zinc-blende gallium antimonide, chromium replacing gallium (CrGa), with the pure elements as reservoirs
functional: r²SCAN+rVV10 with HSE06 band edges
remark: an unsure finite-size correction; not checked against measurements
formation energy with the Fermi level at midgap: 1.55 eV
favoured charge state with the Fermi energy at the middle of the band gap: 0.00 e